DFT results

With HSE, we obtain for Vac_N in Sr2TaN3 [Cmc21, no. 36] (Wyckoff site 8b, x = 0.14, y = 0.2, z = 0.53) (remark: further charges may be stable) a (2+/+) double donor level above the valence band of 0.45 eV, a (2+/+) double donor level below the conduction band of 2.83 eV, a (+/0) donor level above the valence band of 2.81 eV and a (+/0) donor level below the conduction band of 0.47 eV.